DFT results

formula & symmetry & system & theory & remark & orbital MR (B ⊥ I, Bλ = 100 T nm, three-axis average) [%] & orbital MR (B ⊥ I, Bλ = 1000 T nm, three-axis average) [%] & orbital magnetoresistance with field parallel to current (average of three axes, B times mean free path = 100 T nm) [%] & orbital magnetoresistance with field parallel to current (average of three axes, B times mean free path = 1000 T nm) [%] \\
\hline
ThCr2Si2-type SrPd$_{2}$Sb$_{2}$ & - & r2SCAN lattice parameters and atomic positions & PBEsol + Boltzmann transport with a constant mean free path & not checked against measurements & 0.84 & 24 & 0.23 & 7.9 \\
orthorhombic RhSn$_{2}$ & #64 & crystal structure from r²SCAN, cell edges b, c, a in order of increasing length & PBEsol + Boltzmann transport with a constant mean free path & not checked against measurements & 3.8 & 110 & 1.9 & 27 \\
hexagonal Al$_{5}$W & #182 & r2SCAN lattice parameters and atomic positions & PBEsol + Boltzmann transport with a constant mean free path & not checked against measurements & 0.64 & 22 & 0.16 & 6.3 \\
Y3Rh3Ga8 & Immm & r2SCAN structure, axes a < b < c & PBEsol + Boltzmann transport with a constant mean free path & not checked against measurements & 4.4 & 88 & 2.3 & 28 \\
tetragonal NbIr & #123 & r2SCAN lattice parameters and atomic positions & r2SCAN + spin-orbit coupling + Boltzmann transport with a constant mean free path & not checked against measurements; the lattice has imaginary phonons at 295 K in one or more functionals & 0.42 & 13 & 0.14 & 5.6 \\
A15 Nb$_{3}$Ir & - & r2SCAN lattice parameters and atomic positions & r2SCAN + Boltzmann transport with a constant mean free path & not checked against measurements & 1.8 & 38 & 0.80 & 6.2 \\
La2Pd2In & P4/mbm & r2SCAN structure & r2SCAN + spin-orbit coupling + Boltzmann transport with a constant mean free path & not checked against measurements & 4.1 & 87 & 1.5 & 21 \\
triclinic KHg & #2 & r²SCAN geometry, a < b < c setting & HSE06 + Boltzmann transport with a constant mean free path & not checked against measurements & 3.3 & 59 & 1.7 & 25 \\